First-principles data

Nb2W (Cmme)
functional: r2SCAN with the coupling to phonons
Sommerfeld coefficient γ in r2SCAN: 14.43 mJ/(mol K²)

TbSc₄S₅ (I4/m)
functional: r2SCAN with the coupling to phonons
Sommerfeld coefficient γ in r2SCAN: 23.85 mJ/(mol K²)